First-principles data

NH2 adsorbed on Si(100)-(2×1), with one F on each dimer atom, coverage 0.85 per nm², reacted: its N on 2 Si, inserted into a surface bond, and in the surface 1 Si-Si bond opened by rev-vdW-DF2//r²SCAN+rVV10 (remark: not checked against measurements; electrons probably enter the slab's conduction band, so it's sensitive to the cell and method; other products may be lower) => reactive adsorption energy E_ads vs. gas-phase adsorbate (more negative = stronger binding) -3.01 eV
SiPh(OMe)3 adsorbed on dried amorphous SiO2, with strained, exposed Si and 1.4 free OH per nm², coverage 0.69 per nm², reacted: split into SiC8H11O2 (on O) and CH3O (on Si), 1 Si-O bond opened by ωB97M-V//r²SCAN+rVV10 (remark: the same calculation in r2SCAN+rVV10 missed its lab check; one small patch, and a learned potential made the glass; the surface is metastable, as it has a lower form; other products may be lower) => reactive adsorption energy E_ads vs. gas-phase adsorbate (more negative = stronger binding) -2.24 eV